Calculated properties

a 5-atom Pt cluster on β-Si3N4(10-10) with 4.5 NH2 and 4.5 NH per nm², unreacted with the surface / DFT (PBEsol) (remark: the same calculation in r2SCAN+rVV10 missed its lab check; may include a change of the surface itself; an atom lies within the surface; a lower flat form between the capping groups may have been missed; the flat form isn't level) / energy change on going from the flat-lying to the heaped or upright form 0.03 eV
Mn_4 supported on CH3-passivated Si(111), every top-layer Si atom capped by a single CH3, prior to any reaction with the substrate / r²SCAN+rVV10 (remark: this method missed its lab check; rests on an intact structure that is metastable against reacting with the surface; its magnetic state differs between methods) / energy change on going from the flat-lying to the heaped or upright form -0.73 eV
SiO2(101)-supported Al_6 (α-cristobalite phase, 2.4 –OSiMe3 and 2.4 –OH per nm² of surface), prior to any reaction with the substrate / DFT (PBEsol) (remark: the same calculation in r2SCAN+rVV10 missed its lab check; may include a change of the surface itself; an atom lies within the surface; rests on an intact structure that is metastable against reacting with the surface; the flat form isn't level) / energy change on going from the flat-lying to the heaped or upright form -0.96 eV
Co_2 on clean monoclinic WO3(001), prior to any reaction with the substrate / HSE06+D3(BJ)//r²SCAN+rVV10 (remark: the same calculation in r2SCAN+rVV10 missed its lab check; an atom lies within the surface; the program warned about an electronic state) / energy change on going from the flat-lying to the heaped or upright form -0.25 eV
Mn3 cluster adsorbed on monolayer MoSe2, prior to any reaction with the substrate / rev-vdW-DF2 (remark: the same calculation in r2SCAN+rVV10 missed its lab check; rests on an intact structure that is metastable against reacting with the surface) / energy change on going from the flat-lying to the heaped or upright form -0.35 eV
cluster of 5 Zn atoms on the clean rutile TiO2(110) surface, prior to any reaction with the substrate / r²SCAN+rVV10 (remark: this method missed its lab check; depends on the slab's thickness; the flat form isn't level) / energy change on going from the flat-lying to the heaped or upright form 0.07 eV
cluster of 4 Nb atoms on the bare NiAl(110) surface, prior to any reaction with the substrate / r²SCAN+rVV10 (remark: this method missed its lab check) / energy change on going from the flat-lying to the heaped or upright form 1.54 eV
a 4-atom In cluster on bare TiC(100), unreacted with the surface / RPBE (remark: the same calculation in r2SCAN+rVV10 missed its lab check) / energy change on going from the flat-lying to the heaped or upright form 0.55 eV
cluster of 6 Re atoms on the bare TaC(100) surface, prior to any reaction with the substrate / r²SCAN+rVV10 (remark: this method missed its lab check) / energy change on going from the flat-lying to the heaped or upright form 0.14 eV
a 6-atom Mg cluster on Ru(0001), unreacted with the surface / RPBE (remark: the same calculation in r2SCAN+rVV10 missed its lab check) / energy change on going from the flat-lying to the heaped or upright form 0.89 eV